Crystal & Method & Nearest surface Ru distance from adsorbate C [Å] & Longest C-C bond length in the adsorbate [Å] & d(C–H) in the adsorbate [Å] & d(C–O) in the adsorbate [Å] \\
\hline
CH$_2$C(C)C(C)CO adsorbed on the Ru(0001) surface & rev-vdW-DF2 & 1.99 & 1.50 & 1.09 & 1.20 \\